First-principles data

We ran DFT-PBEsol on the band of the O-H stretch of hydrogen-bonded OH bonded to two Al (one mode per cell) at the reacting site after the step O-HfCl3* + H2O → O-HfCl2(OH)* + HCl (earlier: HfCl4 binds at O-H and loses Cl as HCl) on hydroxylated α-Al2O3(0001), with 15.3 bridging OH per nm² (1.4 nm² cell) (remark: not checked against measurements; the product may have lower forms) and found that its IIR per cell (E ⊥ surface) is 120 km/mol.

We ran r2SCAN+rVV10 on the reaction O(g) → O(surface) on initially clean NiAl(110) after adsorption of 4.3 O atoms per nm² (surface unit cell of 0.92 nm²) (remark: this method missed its lab check) and found that its average ΔE of reaction over the coverage range from zero to the present coverage is -6.50 eV.

We ran PBE0-D3(BJ)/SMD//B3LYP-D4 on the aqueous cleavage of the In-P bond of In(OH)2(H2O)-PH2 (a cluster model of InP) by acetic acid (3 further explicit waters, etchant at 1 mol/L, a path on which the metal first binds the new group) (remark: this method missed its lab check; includes the metal's uptake of water; the metal may hold too few waters) and found that its free energy of the pre-reaction complex with respect to the isolated reactants at 25 °C is -25.2 kJ/mol, its Gibbs energy of the first transition state relative to the separated reactants (2 In-O bonds form, 25 °C) is 32.8 kJ/mol, its ΔG(INT1) at 25 °C relative to separated reactants (scissile bond intact, incoming non-water ligand coordinated to the metal) is -48.6 kJ/mol, its Gibbs free energy of TS2 (3 H transfers) relative to the separated reactants at 25 °C is 41.2 kJ/mol, its Gibbs free energy change at 25 °C from the separated reactants to the second intermediate, with the bond intact and a new non-water ligand on the metal center is 1.5 kJ/mol and its Gibbs free energy of TS3 (In-O bond cleavage) relative to the separated reactants at 25 °C is 9.8 kJ/mol.

When subsurface interstitial N under the Ta(110) surface (1.6 N atoms/nm², most stable site up to 2.15 Å deep) is calculated with rev-vdW-DF2, the frozen-host frequency of the lowest-lying of the three vibrational modes of the nitrogen atom is 472 cm-1, the middle of the three vibrational frequencies of N (host atoms fixed) is 494 cm-1 and the highest of three vibrational eigenfrequencies with only the N atom free to move is 720 cm-1.

We ran rev-vdW-DF2 on an adlayer of C6H6 on W(110) (1.78 nm² cell) (remark: not checked against measurements; at best metastable in rev-vdW-DF2; a forced packing, past saturation) and found that its mean adsorption energy per adsorbate at 3.4 per nm² (negative values mean binding) is -1.53 eV.

We ran HSE06 on r2SCAN+rVV10 geometries on wz-AlN ((0001)-oriented film, 0% biaxial strain) (remark: this method missed its lab check) and found that its calculated E_gap is 5.63 eV.

We ran scalar-relativistic ωB97M-V on a two-atom system of uncharged Cs and W in free space (state: lowest found, energy reference: free atoms) (remark: not checked against measurements) and found that its energy relative to the separated atoms at R = 0.4 Å is 8612.6 eV, its energy relative to the separated atoms at R = 0.45 Å is 5961.0 eV, its energy relative to the separated atoms at R = 0.5 Å is 4272.4 eV, its energy relative to the separated atoms at R = 0.6 Å is 2355.5 eV, its energy relative to the separated atoms at R = 0.7 Å is 1356.5 eV and its energy relative to the separated atoms at R = 0.8 Å is 808.0 eV.

When the gas-phase ion-pair formation e⁻ + toluene → C7H7⁺ (SMILES Cc1[c]cccc1) + H⁻ + e⁻ is calculated with PBE0-D3(BJ)//ωB97X-D3(BJ) (remark: not checked against measurements), the thermochemical onset at 0 K is 12.04 eV.

We ran r2SCAN+rVV10 on the reaction In-O + H2O → In-OH + H-O of one molecule with one In-O bond in non-crystalline In2O3 (for cleavage of one 2.07 Å bond chosen for its low transition- and final-state energies, with attack on In bound to 5 O and the leaving O bridging 3 In at 90° and 143° to the cleaved bond) (remark: a learned potential made the glass; the attacked bond doesn't fully break) and found that its calculated Γ–Γ gap of the periodic cell in the product configuration is 1.02 eV.

We ran PBEsol (partly with r2SCAN force constants) + T-matrix and Boltzmann transport on Sr on Mg's site in MgO (Fm-3m) (neutral, 1e20 defects/cm³) (remark: the same calculation in r2SCAN missed its lab check) and found that its ⟨τph-def⁻¹⟩ at 2 THz (mass difference only) is 0.94 ns⁻¹, its ⟨τph-def⁻¹⟩ at 3 THz (mass difference only) is 8.7 ns⁻¹, its ⟨τph-def⁻¹⟩ at 4 THz (mass difference only) is 86 ns⁻¹, its ⟨τph-def⁻¹⟩ at 6 THz (mass difference only) is 100 ns⁻¹, its ⟨τph-def⁻¹⟩ at 8 THz (mass difference only) is 28 ns⁻¹ and its ⟨τph-def⁻¹⟩ at 12 THz (mass difference only) is 19 ns⁻¹.

When polar Pca2₁ orthorhombic ZrO2 ((001) film under +1% biaxial strain, lowest of the unconstrained polarization-reversal paths found, 32 f.u. reversed) is calculated with r2SCAN+rVV10, the saddle-point volume per cation site is 34.34 Å³ and the calculated E_gap (at the transition state) is 4.45 eV.

When an isolated pair of neutral V and Lu atoms (lowest electronic state found, head-on collision, by centre-of-mass energy) is calculated with scalar-relativistic MP2 (remark: not checked against measurements; far from CCSD(T), as second order isn't enough), the r_min at 10 eV is 1.447 angstrom and the r_min at 30 eV is 1.263 angstrom.

When C in place of one Si atom 4.6 Å below the Si-terminated NiSi2(111) surface (C relaxes off the site) is calculated with r2SCAN+rVV10 on rescaled rev-vdW-DF2 geometries (remark: the same calculation in rev-vdW-DF2 missed its lab check on pure metals; a whole plane shifted sideways, so it may depend on the slab's size), the E_sub (C from CH4(g) − 2 H2(g), Si to Si(s)) is 5.32 eV.

We ran DFT-r2SCAN on an O atom (bonded to 3 In and 1 Ga; 2.72 Å from the defect) at an O vacancy holding one H (charge -1; as H on metal; the missing O was bonded to 1 In, 1 Ga and 2 Zn; nearest metals Ga at 1.2 Å, Ga at 1.7 Å, Ga at 2.8 Å, Zn at 3.0 Å and In at 3.3 Å) in a-InGaZnO4 cooled at a rate of 3 × 10¹² K/s (remark: not checked against measurements; a learned potential made the glass; it may ionize in a larger cell; metals trap two of the electrons, and in HSE06 such forms are almost never as stable as charge +1; without the cell's charged background, about 0.2 eV higher per unit of positive charge; with the core hole its sign may differ) and found that its initial-state O 1s binding energy relative to the average for oxygen in the defect-free film is 0.31 eV and its O 1s binding energy shift in the initial-state approximation, relative to the same atom without the defect is 0.10 eV.

We ran DFT-HSE06 on Ir on C's site in 3C-SiC (F-43m) (with the pure elements as reservoirs) (remark: a hybrid suits this metal reservoir poorly; not checked against measurements) and found that its formation energy ΔEf with the Fermi level at the center of the bandgap is 3.24 eV, its energetically most favorable charge state, Fermi level halfway between VBM and CBM is 1 e and its E_form at the VBM (q = +1) is 2.13 eV.

We ran harmonic transition-state theory on r2SCAN+rVV10//rev-vdW-DF2 on the ScCl3 + H → ScCl2 + HCl reaction with all species adsorbed on Al/Sc-terminated Al3Sc(111) (remark: the same calculation in rev-vdW-DF2 missed its lab check on barriers; no saddle, and the path may rise further) and found that its base-10 logarithm of the per-site forward rate constant in s⁻¹ at 200 °C and unit coverages is -13.1, its base-10 logarithm of the per-site forward rate constant in s⁻¹ at 300 °C and unit coverages is -8.2, its base-10 logarithm of the per-site forward rate constant in s⁻¹ at 400 °C and unit coverages is -4.8 and its log10 of the reverse reaction rate per site in s⁻¹ at unit coverages and 300 °C is 12.6.

We ran ωB97M(2)//PBE0-D3(BJ) on the gas-phase reaction Ag(OEt) → Ag + OEt (remark: not checked against measurements) and found that its BDE at 298 K is 181.8 kJ/mol.

When the gas-phase dissociation CH2FCH=CH2⁺ → C2H3⁺ + CH2F (parent molecule: 3-fluoropropene) is calculated with ωB97M-V//ωB97X-D3(BJ) (remark: not checked against measurements), the dissociation energy D_0 is 3.01 eV.

When the gas-phase dissociative ionization e⁻ + dmap → (CH3)2NCH2C(O)CH3 + H⁺ + 2 e⁻ (parent molecule: 1-dimethylamino-2-propoxyl radical) is calculated with CCSD(T)//ωB97X-D3(BJ) (remark: not checked against measurements), the thermochemical onset at 0 K is 14.15 eV.

When the gas-phase dissociative ionization e⁻ + GaF3(NCMe) → GaF3⁺ + MeCN + 2 e⁻ (NCMe: acetonitrile) is calculated with ωB97M-V//ωB97X-D3(BJ) (remark: not checked against measurements), the thermochemical onset at 0 K is 14.98 eV.

We ran DFT-HSE06 on Si on Hf's site in HfZrO4 (Pc) (polar orthorhombic phase, Hf and Zr in alternate (001) planes, charge +1, spin 1/2, about C1 symmetry, nucleus: Si with 4 O at 1.62 to 1.70 Å and 1 Zr at 2.94 Å, part of the defect, 3.3 Å from the atom with the most spin) and found that its site spin magnetisation (Voronoi-cell integration) is -0.001 electrons.

When gaseous Mg(OAc)2 (name: bis(acetato)magnesium) is calculated with ωB97X-D3(BJ), the Mg–O distance (center to ligand) is 2.006 angstrom, the θ_min(O–Mg–O) is 67 deg and the largest O–Mg–O bond angle is 135 deg.

We ran DFT-r2SCAN on a Zn atom (bonded to 4 O; to 5 O without the defect; 3.45 Å from the defect) at an O vacancy holding one H (charge -1; as H on metal; the missing O was bonded to 2 In and 2 Zn; nearest metals In at 1.6 Å, In at 1.9 Å, In at 2.5 Å, Zn at 2.5 Å and Zn at 2.8 Å) in a-In–Ga–Zn–O with cation ratio In:Ga:Zn = 5:1:6 (remark: not checked against measurements; a learned potential made the glass; it may ionize in a larger cell; metals trap two of the electrons, and in HSE06 such forms are almost never as stable as charge +1; includes a lasting rearrangement of the glass; without the cell's charged background, about 0.2 eV higher per unit of positive charge; with the core hole its sign may differ) and found that its initial-state Zn 1s binding energy relative to the average for zinc in the defect-free film is -0.12 eV and its Zn 1s binding energy shift in the initial-state approximation, relative to the same atom without the defect is 0.14 eV.

We ran PBEsol ΔSCF on r2SCAN+rVV10 geometries on an O atom (bonded to N, and to Ta of the surface) of intact adsorbed N2O on distorted cubic TaN(100) without adsorbates (at a coverage of 0.65/nm²) (remark: not checked against measurements; the thin slab distorts; the surface is metastable, as it has a lower form; the slab is probably too thin, so it may be 0.4 eV off; at best metastable, as a reacted form is lower) and found that its O 1s XPS chemical shift referenced to O bonded to N in the free N2O molecule after addition of the adsorbate-free surface's work function is -7.36 eV.

We ran ωB97X-D3(BJ) on gaseous GaO⁺ (triplet, cation of: gallium monoxide) and found that its Ga–O distance is 1.865 angstrom.

We ran DLPNO-CCSD(T)/CBS//B3LYP-D4 plus ωB97M-V/SMD solvation on the hydrolysis of the B–F bond in [B(OH)F2–F]⁻ by H2O in aqueous solution (3 further explicit waters, in pure water, dissociative path) (remark: this method missed its lab check; no saddle was found, so a constrained structure stands in for it; in ωB97M-V/SMD it lies below a neighboring minimum, so is no barrier from that side) and found that its ΔG(TS2, B–O formation + H transfer) vs. separated reactants at 25 °C is 86.1 kJ/mol.

We ran DFT-PBEsol on oxygen-deficient Al-doped rutile TiO2 (2 Ti-site Al and 1 O vacancy in 16 f.u.) (lowest arrangement found, (110) film strained 50% of the way to the lattice of MoO2, space group Cm, the ideal rutile cell's axes a ≤ b, single domain at 0 K and fixed strain) (remark: the same calculation in r2SCAN+rVV10 missed its lab check; the rutile cell can't hold a distortion that may lower it; for one orientation of the dopants; the cell is polar, so this may be a frozen ferroelectric's response; r2SCAN+rVV10 missed a lab check of how strain shifts anatase's soft mode; undoped rutile TiO2 comes out much too soft) and found that its out-of-plane polarization change ΔP⊥ under a field of 1 MV/cm applied in the softer sense is 6.05 μC/cm² and its out-of-plane energy storage density at 1 MV/cm (softer polarity) is 2.93 J/cm³.

We ran CCSD(T)//ωB97X-D3(BJ) on the loss of F⁻ from NbF2Cl2 on gas-phase electron attachment to leave neutral NbFCl2 (remark: not checked against measurements) and found that its thermochemical onset at 0 K is 2.21 eV.

When a nearest-neighbor C_Si–C_Si pair in β-silicon nitride (net charge -2 e) is calculated with DFT-r2SCAN (remark: such values missed their lab check), the initial-state N 1s BE shift vs. pristine bulk (one atom, 1.2 Å from defect center) is 0.08 eV, the mean N 1s BE shift vs. defect-free bulk in the initial-state approximation (2 atoms 1.9 Å from the defect centre, lower-valued of 2 groups at this distance) is -0.27 eV, the initial-state ΔEB(N 1s) w.r.t. perfect crystal (avg. of 2 atoms at r = 1.9 Å from defect center, higher-valued of 2 site types at this r) is -0.15 eV, the initial-state Si 2p BE shift vs. pristine bulk (one atom, 2.5 Å from defect center) is -0.95 eV, the initial-state N 1s BE shift vs. pristine bulk (one atom, 2.8 Å from defect center) is -0.71 eV and the initial-state chemical shift of the Si 2p binding energy with respect to the defect-free host, averaged over 2 atoms located 2.9 Å from the center of the defect is -0.71 eV.

We ran r2SCAN with HSE06 band edges on B_Y in bixbyite yttrium oxide (substitutional site 8a, coordination number 6 with O ligands, mean bond length at the site 2.28 Å) (remark: a further charge may be stable) and found that its highest stable charge state is 4 e and its lowest stable charge state is 0.00 e.

When gaseous Si(GeH3)(OMe)3 (name: (germyl)trimethoxysilane) is calculated with ωB97M-V//ωB97X-D3(BJ) (remark: not checked against measurements; the ion is at best metastable), the AEA is -0.58 eV and the vertical detachment energy of the anion is 0.84 eV.

We ran PBE0-D3(BJ) on the gas-phase reaction SeMe(SiH3) → SeMe + SiH3 and found that its BDE at 298 K is 300.5 kJ/mol and its ΔrS(298 K, 1 bar) is 145 J/(mol K).